With r2SCAN+U+rVV10, we obtain for KCuVBr5 [C2/c] a mean atomic spin moment of vanadium including its induced spin density of 2 μB.